Calculated properties

- Li4SrSi2 in R-3m: r²SCAN calculated density 2.02 g/cc, E_compound − E_competing phases 124 meV/atom, cohesive energy per atom 2.71 eV/atom, density of states at the Fermi level 0.68 per eV per atom
- Tl4V2O7 in P-3m1: r²SCAN+rVV10 calculated density 7.45 g/cc, E_compound − E_competing phases -22 meV/atom, cohesive energy per atom 4.90 eV/atom [measured: Tl4V2O7 (phase not stated): density 8.21 g/cm³ (292 K)]
- La3Cu2 in P4/mbm: r²SCAN calculated density 6.72 g/cc, cohesive energy per atom 3.99 eV/atom, density of states at the Fermi level 1.063 per eV per atom
- NiGe3P4 in I-42m: r²SCAN calculated density 4.42 g/cc, E_compound − E_competing phases 7 meV/atom, cohesive energy per atom 3.90 eV/atom
- CsAgTeBr in P4/nmm: r²SCAN+rVV10 calculated density 5.22 g/cc, E_compound − E_competing phases 65 meV/atom, cohesive energy per atom 2.98 eV/atom, density of states at the Fermi level 0.19 per eV per atom
- ZrNiGa in P-62m: r²SCAN+rVV10 calculated density 7.89 g/cc, E_compound − E_competing phases -48 meV/atom, cohesive energy per atom 5.34 eV/atom, density of states at the Fermi level 0.29 per eV per atom
- LaBrCl2 in P21/m: r²SCAN+rVV10 calculated density 4.35 g/cc, E_compound − E_competing phases -2 meV/atom, cohesive energy per atom 4.77 eV/atom
- SrTeO3 in P1: BEEF-vdW calculated density 4.71 g/cc [measured: SrTeO3 (phase not stated): density 4.82 g/cm³]